harmonic transition-state theory on RPBE//rev-vdW-DF2 run on the reaction Rh(C2H4)2(acac)* → Rh(C2H4)2* + acac* on Rh(111) precovered with 6.4 CH3 per nm², 1.57 nm² cell, acac: acetylacetonate (remark: the barrier may be too high, as the path starts above the reactants' lowest state; the saddle is mainly another motion than the bond's breaking; may be too fast, as any rise to the separated fragments isn't counted; the reactant is unbound in this method, so this means little) finished: 200 °C forward rate constant, log10(k/s⁻¹) = -30.0, 300 °C forward rate constant, log10(k/s⁻¹) = -23.0, 400 °C forward rate constant, log10(k/s⁻¹) = -18.1
harmonic transition-state theory on RPBE//rev-vdW-DF2 run on reaction Ru(C2H4)Cp(CO)2* → RuCp(CO)2* + C2H4* on Ru(0001) (remark: a ligand is bound by another atom than usual; an adsorbate's ring lies on the surface, and has nearly left its metal; the path may rise further; only an estimate, as no saddle converged) finished: 200 °C forward rate constant, log10(k/s⁻¹) = 4.3, 300 °C forward rate constant, log10(k/s⁻¹) = 5.7, 400 °C forward rate constant, log10(k/s⁻¹) = 6.7
harmonic transition-state theory on rev-vdW-DF2 run on the reaction Ir(cod)(Cp)* → Ir(cyclo[CCHCHCHCH])(cod)* + H* on Ir(111) precovered with 5.6 CO per nm², 1.61 nm² cell, cod: 1,5-cyclooctadiene (remark: this method missed its lab check on clean surfaces' barriers; the barrier may be too low, as DFT didn't follow the whole path; may be too fast, as any rise to the separated fragments isn't counted) finished: 200 °C forward rate constant, log10(k/s⁻¹) = 13.0, 300 °C forward rate constant, log10(k/s⁻¹) = 13.1, 400 °C forward rate constant, log10(k/s⁻¹) = 13.0